Calculated properties

According to r²SCAN+rVV10 with HSE06 band edges, RbTmO₂ (0001) [R-3m] deposited on potassium bromide (110) [Fm-3m] (remark: 4f levels left out) has a valence band offset Ev(RbTmO₂) − Ev(KBr) of 3.82 eV and a conduction band offset Ec(RbTmO₂) − Ec(KBr) of 3.42 eV.
According to r²SCAN+rVV10 with HSE06 band edges, germanium selenide (100) [Pnma] deposited on Ba₃P₄ (010) [Fdd2] has a valence band offset Ev(GeSe) − Ev(Ba₃P₄) of -0.307 eV and a conduction band offset Ec(GeSe) − Ec(Ba₃P₄) of -0.0455 eV.
At the r²SCAN+rVV10 with HSE06 band edges level, lanthanum yttrium oxide (110) [Pnma] deposited on zinc oxide (11-20) [P6₃mc] shows a valence band offset Ev(LaYO₃) − Ev(ZnO) of 0.103 eV and a conduction band offset Ec(LaYO₃) − Ec(ZnO) of 3.94 eV.
According to r²SCAN+rVV10 with HSE06 band edges, barium oxide (100) [Fm-3m] deposited on beryllium selenide (110) [F-43m] has a valence band offset Ev(BaO) − Ev(BeSe) of 1.88 eV and a conduction band offset Ec(BaO) − Ec(BeSe) of 1.77 eV.
According to r²SCAN+rVV10 with HSE06 band edges, Ia-3 Sc2O3(110) on Pm-3m CsPbBr3(110) has a valence band offset Ev(Sc₂O₃) − Ev(CsPbBr₃) of -2.32 eV and a conduction band offset Ec(Sc₂O₃) − Ec(CsPbBr₃) of 2.34 eV.
At the r²SCAN+rVV10 with HSE06 band edges level, LiRhO₂ (0001) [R-3m] deposited on tantalum borate (100) [I4₁/amd] shows a valence band offset Ev(LiRhO₂) − Ev(TaBO₄) of 3.63 eV and a conduction band offset Ec(LiRhO₂) − Ec(TaBO₄) of 1.72 eV.
At the r²SCAN+rVV10 with HSE06 band edges level, molybdenum diselenide (0001) [P6₃/mmc] deposited on lithium fluoride (100) [Fm-3m] shows a valence band offset Ev(MoSe₂) − Ev(LiF) of 4.35 eV and a conduction band offset Ec(MoSe₂) − Ec(LiF) of -6.09 eV.
According to r²SCAN+rVV10 with HSE06 band edges, Ca₃Ti₂O₇ (100) [Cmc2₁] deposited on samarium oxysulfide (01-11) [P-3m1] (remark: 4f levels left out) has a valence band offset Ev(Ca₃Ti₂O₇) − Ev(Sm₂O₂S) of -0.902 eV and a conduction band offset Ec(Ca₃Ti₂O₇) − Ec(Sm₂O₂S) of -0.802 eV.
At the r²SCAN+rVV10 with HSE06 band edges level, potassium azide (001) [I4/mcm] deposited on molybdenum ditelluride (0001) [P6₃/mmc], coincidence cell 2 shows a valence band offset Ev(KN₃) − Ev(MoTe₂) of -1.96 eV and a conduction band offset Ec(KN₃) − Ec(MoTe₂) of 2.35 eV.
According to r²SCAN+rVV10 with HSE06 band edges, KHoS₂ (10-14) [R-3m] deposited on zirconium trisulfide (001) [P2₁/m] (remark: 4f levels left out) has a valence band offset Ev(KHoS₂) − Ev(ZrS₃) of 0.991 eV and a conduction band offset Ec(KHoS₂) − Ec(ZrS₃) of 2.21 eV.
At the r²SCAN+rVV10 with HSE06 band edges level, Pnma GeSe(001) on P31c Si3N4(10-10) shows a valence band offset Ev(GeSe) − Ev(Si₃N₄) of 0.930 eV and a conduction band offset Ec(GeSe) − Ec(Si₃N₄) of -3.88 eV.
At the r²SCAN+rVV10 with HSE06 band edges level, La₄Ti₃O₁₂ (0001) [R-3] deposited on molybdenum ditelluride (0001) [P6₃/mmc] shows a valence band offset Ev(La₄Ti₃O₁₂) − Ev(MoTe₂) of -1.03 eV and a conduction band offset Ec(La₄Ti₃O₁₂) − Ec(MoTe₂) of 2.25 eV.
At the r²SCAN+rVV10 with HSE06 band edges level, barium oxide (100) [Fm-3m] deposited on distrontium germanide (001) [Pnma] shows a valence band offset Ev(BaO) − Ev(Sr₂Ge) of -3.01 eV and a conduction band offset Ec(BaO) − Ec(Sr₂Ge) of -0.565 eV.
At the r²SCAN+rVV10 with HSE06 band edges level, aluminum nitride (10-10) [P6₃mc] deposited on arsenic telluride (100) [C2/m] shows a valence band offset Ev(AlN) − Ev(As₂Te₃) of -1.67 eV and a conduction band offset Ec(AlN) − Ec(As₂Te₃) of 3.31 eV.
According to r²SCAN+rVV10 with HSE06 band edges, Ca₄Sb₂O (001) [I4/mmm] deposited on thulium nitride (100) [Fm-3m] (remark: 4f levels left out) has a valence band offset Ev(Ca₄Sb₂O) − Ev(TmN) of 0.586 eV and a conduction band offset Ec(Ca₄Sb₂O) − Ec(TmN) of 1.01 eV.
At the r²SCAN+rVV10 with HSE06 band edges level, cesium chloride (110) [Pm-3m] deposited on barium magnesium fluoride (010) [Cmc2₁], coincidence cell 2 shows a valence band offset Ev(CsCl) − Ev(BaMgF₄) of 2.73 eV and a conduction band offset Ec(CsCl) − Ec(BaMgF₄) of -0.144 eV.
According to r²SCAN+rVV10 with HSE06 band edges, calcium fluoride (111) [Fm-3m] deposited on magnesium dititanate (001) [Cmcm] has a valence band offset Ev(CaF₂) − Ev(MgTi₂O₅) of -3.24 eV and a conduction band offset Ec(CaF₂) − Ec(MgTi₂O₅) of 1.80 eV.
At the r²SCAN+rVV10 with HSE06 band edges level, gallium phosphide (100) [F-43m] deposited on hafnium oxide (001) [P4₂/nmc] shows a valence band offset Ev(GaP) − Ev(HfO₂) of 4.07 eV and a conduction band offset Ec(GaP) − Ec(HfO₂) of -0.0173 eV.
According to r²SCAN+rVV10 with HSE06 band edges, NdRhO₃ (011) [Pnma] deposited on potassium phosphide (0001) [P6₃/mmc] (remark: 4f levels left out) has a valence band offset Ev(NdRhO₃) − Ev(K₃P) of -0.560 eV and a conduction band offset Ec(NdRhO₃) − Ec(K₃P) of 0.830 eV.
At the r²SCAN+rVV10 with HSE06 band edges level, Cs₂PtC₂ (10-10) [P-3m1] deposited on cadmium sulfide (110) [F-43m] shows a valence band offset Ev(Cs₂PtC₂) − Ev(CdS) of 2.29 eV and a conduction band offset Ec(Cs₂PtC₂) − Ec(CdS) of 1.69 eV.
According to r²SCAN+rVV10 with HSE06 band edges, RbNdO₂ (10-14) [R-3m] deposited on gallium phosphide (110) [F-43m] (remark: 4f levels left out) has a valence band offset Ev(RbNdO₂) − Ev(GaP) of -1.20 eV and a conduction band offset Ec(RbNdO₂) − Ec(GaP) of 1.38 eV.
According to r²SCAN+rVV10 with HSE06 band edges, P63/mmc GaSe(0001) on Fm-3m CdF2(111) has a valence band offset Ev(GaSe) − Ev(CdF₂) of 3.29 eV and a conduction band offset Ec(GaSe) − Ec(CdF₂) of -0.140 eV.
At the r²SCAN+rVV10 with HSE06 band edges level, AlInN₂ (100) [Pmc2₁] [wurtzite (11-20)] deposited on zinc gallium selenide (100) [I-4] shows a valence band offset Ev(AlInN₂) − Ev(ZnGa₂Se₄) of 0.522 eV and a conduction band offset Ec(AlInN₂) − Ec(ZnGa₂Se₄) of 0.609 eV.
According to r²SCAN+rVV10 with HSE06 band edges, I41/a CaWO4(001) on R-3 BaSnF6(10-10) has a valence band offset Ev(CaWO₄) − Ev(BaSnF₆) of 2.42 eV and a conduction band offset Ec(CaWO₄) − Ec(BaSnF₆) of 0.250 eV.